B at the coincidence interface of Ir(111) with N-terminated TiN(111), one solute atom per 1.02 nm², matched at 16:13 surface cells, rotated by 13.9°, TiN strained by 0.8% and 0.8%; r²SCAN (remark: not checked against measurements; an idealized interface, with no sites tried inside the TiN); free-surface segregation energy from an interstitial site in bulk Ir (negative if bound), solute on the TiN fracture surface: -2.45 eV